DFT results

[DFT-r2SCAN] am-InGaZnO4, O atom (bonded to 1 In, 1 Ga and 1 Zn; 3.22 Å from the defect) at interstitial H (charge +1; as a hydroxyl; nearest metals In at 2.6 Å, In at 2.6 Å, In at 2.8 Å, Ga at 3.3 Å and In at 3.3 Å) (remark: not checked against measurements; a learned potential made the glass; without the cell's charged background, about 0.2 eV higher per unit of positive charge; with the core hole its sign may differ): initial-state O 1s core-level shift (CLS) from the mean O binding energy in the defect-free film = 0.17 eV, initial-state O 1s core-level binding energy shift relative to the same atom in the defect-free structure = 0.17 eV